Calculated properties

Q: What does PW91 give for a Cu3Au-type PdCu$_3$(111) slab (film 8.6 angstroms in thickness)?
A: The density of states within about 0.2 eV of the Fermi level is 0.321 states/eV per atom.

Q: What does PBE give for the (10-10) surface of TiNbAlC (P-3m1) (5.3 Å film)?
A: The density of states within about 0.2 eV of the Fermi level is 0.742 states/eV per atom.

Task: estimate the WC result for the (001) surface of Nb (Im-3m) (14.7 Å film).
Answer: density of states within about 0.2 eV of the Fermi level 1.168 states/eV per atom

Task: estimate the LDA result for the (010) face of NbPt$_2$ intermetallic (Immm, No. 71) (film 9.9 angstroms in thickness).
Answer: density of states within about 0.2 eV of the Fermi level 0.834 states/eV per atom

Task: estimate the LDA result for Cd$_2$SSe (P4/mmm, No. 123) (remark: doubtful).
Answer: density of states within about 0.2 eV of the Fermi level 0.148 states/eV per atom

Q: What does LDA give for a B1 hafnium nitride(001) slab (film 6.7 angstroms in thickness)?
A: The density of states within about 0.2 eV of the Fermi level is 0.321 states/eV per atom.

Q: What does r²SCAN give for the (111) surface of GdPt3 (Pm-3m) (11.8 Å film)?
A: The density of states within about 0.2 eV of the Fermi level is 0.807 states/eV per atom, the spin polarisation near the Fermi level is 7.24 % and the largest spin moment on one atom is 7.034 μB.

Q: What does LDA give for a PtPdGeSi(010) slab (Pmc2$_1$, No. 26) (film 18.5 angstroms in thickness)?
A: The density of states within about 0.2 eV of the Fermi level is 0.403 states/eV per atom.

Task: estimate the LDA result for Fe$_2$Co$_3$Al intermetallic (P4/mmm, No. 123).
Answer: density of states within about 0.2 eV of the Fermi level 0.387 states/eV per atom, spin polarisation near the Fermi level -10.12 % and largest spin moment on one atom 2.908 μB

Q: What does r²SCAN give for a Nb$_2$AsP(100) slab (Imm2, No. 44) (film 10.1 angstroms in thickness)?
A: The density of states within about 0.2 eV of the Fermi level is 0.525 states/eV per atom.

Task: estimate the PBEsol result for a cubic tantalum carbide(110) slab (film 7.8 angstroms in thickness) (remark: doubtful: the k-mesh, or the interpolation on it, may be too coarse).
Answer: density of states within about 0.2 eV of the Fermi level 0.434 states/eV per atom

Task: estimate the PBE result for the (010) face of titanium niobium silicide TiNbSi$_4$ (Amm2, No. 38) (film 7.0 angstroms in thickness).
Answer: density of states within about 0.2 eV of the Fermi level 0.511 states/eV per atom